Calculated properties

## TaNbC2 (R-3m), (11-20) surface, 4.7 Å film
DFT (PBEsol) results
⟨dNN⟩: 2.162 Å
vertical distance between the film's topmost and bottommost nuclei: 3.159 Å
shortest interatomic contact: 2.107 Å

## Sr2TiSnO6(100) slab (I4/m), 5.6 Å thin film
DFT (PBE) results
⟨dNN⟩: 2.022 Å
vertical distance between the film's topmost and bottommost nuclei: 4.810 Å
shortest interatomic contact: 1.759 Å

## MoFeAl6(010) slab (C2/m), 3.6 Å thin film
DFT (PBEsol) results
remark: doubtful
⟨dNN⟩: 2.463 Å
vertical distance between the film's topmost and bottommost nuclei: 3.336 Å
shortest interatomic contact: 2.322 Å

## indium monobismuthide(110) slab (F-43m), 9.7 Å thin film
DFT (PBE) results
⟨dNN⟩: 2.953 Å
vertical distance between the film's topmost and bottommost nuclei: 7.938 Å
shortest interatomic contact: 2.944 Å

## NiPtGeSi (Pmn21), (100) surface, 7.1 Å film
DFT (PBEsol) results
⟨dNN⟩: 2.335 Å
vertical distance between the film's topmost and bottommost nuclei: 5.461 Å
shortest interatomic contact: 2.263 Å

## NbRu3Al2(10-10) slab (P-3m1), 15.0 Å thin film
DFT (PBE) results
⟨dNN⟩: 2.597 Å
vertical distance between the film's topmost and bottommost nuclei: 13.56 Å
shortest interatomic contact: 2.554 Å

## SrCdZnAs2(11-20) slab (P3m1), 6.5 Å thin film
DFT (PBEsol) results
⟨dNN⟩: 2.626 Å
vertical distance between the film's topmost and bottommost nuclei: 4.793 Å
shortest interatomic contact: 2.468 Å

## Fe3Co2Pt(110) slab (P4/mmm), 5.9 Å thin film
DFT (PBE) results
⟨dNN⟩: 2.460 Å
vertical distance between the film's topmost and bottommost nuclei: 4.051 Å
shortest interatomic contact: 2.405 Å